Computed values

At the transition-state theory on optB88-vdW//r2SCAN+rVV10 level, the reaction nPrCOOH → C4H7O* + O* + H* (in which further bonds part too; nPrCOOH = butanoic acid) on pristine W(110) (1.13 nm² slab cell, gas phase at 10 Pa) (remark: r2SCAN+rVV10 missed its lab check on sticking probabilities; the adsorbed molecule has a nearly broken bond; with estimated vibrations) shows an Arrhenius activation energy of the surface reaction starting from the adsorbed state at 250 °C of 0.52 eV and a log10 of the rate constant from the adsorbed state in s⁻¹ at 250 °C of 8.3.

According to transition-state theory on r2SCAN+rVV10, the reaction O-H* + SiH2Cl2 → O-SiH2Cl* + HCl on amorphous Al2O3 surface bearing 7.2 OH groups per nm² (1.11 nm² slab cell, gas phase at 10 Pa) (remark: this method missed its lab check on sticking probabilities; includes a surface proton's move; one patch of a glass that a learned potential made; other bonds change too; the saddle covers only part of the step; the slab has a lower form) has an Arrhenius activation energy of the surface reaction starting from the adsorbed state at 250 °C of 0.18 eV, a base-10 logarithm of the Arrhenius A factor for reaction from the adsorbed precursor state in s⁻¹ at 250 °C of 12.7 and a log10 of the rate constant from the adsorbed state in s⁻¹ at 250 °C of 11.0.

At the transition-state theory on rev-vdW-DF2//r2SCAN+rVV10 level, the reaction N-H* + SiMe3Cl → N-SiMe3* + HCl (SiMe3Cl = chlorotrimethylsilane) on amorphous Si3N4, surface groups: 4.3 NH2/nm² + 4.3 NH/nm² (1.16 nm² slab cell, gas phase at 10 Pa) (remark: this method missed its lab check on sticking probabilities; its edge-sharing tetrahedra may be unusually reactive; one patch of a glass that a learned potential made; the slab has a lower form) shows an Arrhenius activation energy of the surface reaction starting from the adsorbed state at 250 °C of 0.93 eV, a log10 of the rate constant from the adsorbed state in s⁻¹ at 250 °C of 1.4 and a log10 of the reaction probability per impingement at T = 250 °C of -10.7.

At the transition-state theory on optB88-vdW//r2SCAN+rVV10 level, the reaction OH* + EtSH → SEt* + H2O (EtSH = ethanethiol) on amorphous SiO2 surface bearing 4.1 OH groups per nm² (1.45 nm² slab cell, gas phase at 10 Pa) (remark: r2SCAN+rVV10 missed its lab check on sticking probabilities; one patch of a glass that a learned potential made; the slab has a lower form) shows an Arrhenius activation energy of the surface reaction starting from the adsorbed state at 250 °C of 1.80 eV, a log10 of the rate constant from the adsorbed state in s⁻¹ at 250 °C of -5.9, a log10(k_−1/s⁻¹) for the reverse step at 250 °C of 6.8 and a log10 of the reaction probability per impingement at T = 250 °C of -13.8.

According to transition-state theory on optB88-vdW//r2SCAN+rVV10, the reaction RuCp2 → C10H9Ru* + H* (by C-H scission; RuCp2 = bis(cyclopentadienyl)ruthenium) at a full inhibitor layer of trimethoxy(propyl)silane (bound by Si(nPr)(OMe)3 → SiC6H15O3* + ½ H2; 1.9 per nm²) on bare Ru(0001) (1.57 nm² cell, gas at 10 Pa) (remark: not checked against measurements; the inhibitors move aside, over an unknown barrier; with estimated vibrations) has an Arrhenius activation energy of the surface reaction starting from the adsorbed state at 250 °C of 1.08 eV, a log10 of the rate constant from the adsorbed state in s⁻¹ at 250 °C of 1.6, a log10(k_−1/s⁻¹) for the reverse step at 250 °C of 7.4 and a log10 of the reaction probability per impingement at T = 250 °C of -7.5.

At the transition-state theory on rev-vdW-DF2//r2SCAN+rVV10 level, the reaction O-H* + MoO2Cl2 → O-MoO2Cl* + HCl at a full inhibitor layer of butylphosphonic acid (bound by BuPO3H2 + OH* → PC4H10O3* + H2O; 3.3 per nm²), less one molecule per cell, on amorphous HfO2 surface bearing 6.7 OH groups per nm² (1.19 nm² slab cell, gas phase at 10 Pa) (remark: not checked against measurements; one patch of a glass that a learned potential made; with estimated vibrations) shows an Arrhenius activation energy of the surface reaction starting from the adsorbed state at 400 °C of 0.77 eV, a log10 of the rate constant from the adsorbed state in s⁻¹ at 400 °C of 7.4, a log10(k_−1/s⁻¹) for the reverse step at 400 °C of 10.8 and a log10 of the reaction probability per impingement at T = 400 °C of -5.0.

According to transition-state theory on rev-vdW-DF2//r2SCAN+rVV10, the reaction [C4H9S]* + MoOF4 → F* + [C4H9S]MoOF3* at a full inhibitor layer of butanethiol (bound by BuSH → C4H9S* + ½ H2; 5.6 per nm²) on TiN(100) (clean surface) (1.78 nm² slab cell, gas phase at 10 Pa) (remark: not checked against measurements; from a constrained structure, not a true saddle; its electronic state is in doubt; the adsorbed precursor is ionized, so this holds only at about one per cell; the reference layer relaxed to a lower form; the top may be a constrained point on the way into the layer; with estimated vibrations) has an Arrhenius activation energy of the surface reaction starting from the adsorbed state at 400 °C of 1.53 eV, a log10 of the rate constant from the adsorbed state in s⁻¹ at 400 °C of 0.7 and a lg(r_f / s⁻¹) per site, reverse reaction excluded, T = 400 °C of -7.8.

At the transition-state theory on optB88-vdW//r2SCAN+rVV10 level, the reaction [C6H5S]* + HfCl4 → Cl* + [C6H5S]HfCl3 at a full inhibitor layer of benzenethiol (bound by PhSH → C6H5S* + ½ H2; 5.4 per nm²) on pristine Cu(111) (1.48 nm² slab cell, gas phase at 10 Pa) (remark: not checked against measurements; a higher saddle may lie on the way; an inhibitor lifts off the surface, over an unknown barrier; from a constrained structure, not a true saddle; with estimated vibrations) shows an Arrhenius activation energy of the surface reaction starting from the adsorbed state at 250 °C of 0.95 eV, a log10 of the rate constant from the adsorbed state in s⁻¹ at 250 °C of 3.6, a log10(k_−1/s⁻¹) for the reverse step at 250 °C of 10.1 and a log10 of the reaction probability per impingement at T = 250 °C of -9.3.

According to transition-state theory on rev-vdW-DF2//r2SCAN+rVV10, the reaction [C5H13O2Si]* + Mo(CO)6 → [C5H13O2Si]Mo(CO)5* + CO at a full inhibitor layer of trimethoxy(propyl)silane (bound by Si(nPr)(OMe)3 → SiC5H13O2* + CH2O* + ½ H2; 2.0 per nm²) on pristine Mo(110) (1.54 nm² slab cell, gas phase at 10 Pa) (remark: not checked against measurements; from a constrained structure, not a true saddle; the top may be a constrained point on the way into the layer; with estimated vibrations) has an Arrhenius activation energy of the surface reaction starting from the adsorbed state at 250 °C of 0.91 eV, a log10 of the rate constant from the adsorbed state in s⁻¹ at 250 °C of 2.0, a log10(k_−1/s⁻¹) for the reverse step at 250 °C of -0.1 and a log10 of the reaction probability per impingement at T = 250 °C of -11.2.